DFT results

According to SCAN, ScPtCuIn [F-43m, #216] (same cell size and shape as ScPtPdIn) has a near-Fermi-level density of states (DOS, window half-width ≈ 0.2 eV) of 0.467 states/eV per atom and a Fermi velocity averaged over the Fermi surface of 6.057 10⁵ m/s.
At the r²SCAN level, Hf5Cr [Cmmm, #65] (same cell size and shape as Ti5Cr) shows a near-Fermi-level density of states (DOS, window half-width ≈ 0.2 eV) of 0.927 states/eV per atom.
At the DFT-LDA level, BaMgCu2 [R-3m, #166] (same cell size and shape as BaMgAu2) shows a near-Fermi-level density of states (DOS, window half-width ≈ 0.2 eV) of 0.552 states/eV per atom and a Fermi velocity averaged over the Fermi surface of 5.343 10⁵ m/s.
At the N12 level, Hf5In [P4/mmm] shows a near-Fermi-level density of states (DOS, window half-width ≈ 0.2 eV) of 1.288 states/eV per atom.
At the r2SCAN+rVV10 level, LaNiGe2 [R-3m] shows a near-Fermi-level density of states (DOS, window half-width ≈ 0.2 eV) of 0.328 states/eV per atom, a Fermi velocity averaged over the Fermi surface of 5.724 10⁵ m/s, a direction-averaged ω_p of 4.013 eV, an intraband plasma frequency ω_p (E ∥ ab) of 4.063 eV, a bare c-axis plasma frequency ω_p,c of 3.910 eV and a bulk resistivity × MFP, directional mean of 19.39 10⁻¹⁶ Ω m².
At the r²SCAN level, PdAu5 [Cmmm, #65] (same cell size and shape as NiAu5) shows a near-Fermi-level density of states (DOS, window half-width ≈ 0.2 eV) of 0.292 states/eV per atom.
According to r2SCAN+SOC, ditungsten boride [I4/mcm, #140] (+3% [100] uniaxial strain) has a near-Fermi-level density of states (DOS, window half-width ≈ 0.2 eV) of 0.518 states/eV per atom, a strain energy of 14.11 meV/atom and a σ (uniaxial, tension positive) of 12.09 GPa.
According to LDA+SOC, SrMgTiPt2 [I-4m2] has a near-Fermi-level density of states (DOS, window half-width ≈ 0.2 eV) of 0.870 states/eV per atom.